c-elemental silicon, complex of substitutional carbon and substitutional sulfur, charge +1, spin 1/2, about C3v symmetry, nucleus: Si with 4 Si at 2.35 to 2.36 Å, 4.01 Å from the atom with the most spin, mean of 3 alike by HSE06 (remark: sensitive to the k-mesh; the isotropic part lacks core polarization) -> ²⁹Si a<sub>iso</sub> 4.63 MHz, axial spin-dipolar term b of the ²⁹Si A-tensor (A∥ = a<sub>iso</sub> + 2b) -0.37 MHz